Computed values

cubic Cu3AuSn4Sb4 (space group No. 215) by DFT (r2SCAN) -> formation energy referenced to the F-43m phases of AuSnSb and CuSnSb 8.190 meV/atom